r²SCAN+U+rVV10 gives Tl23Cu8TcBr48 (P-1) a mean atomic volume of 29.3 Å3/atom.
r²SCAN gives CsSi27Sb3 (Pmma) a mean atomic volume of 23.1 Å3/atom.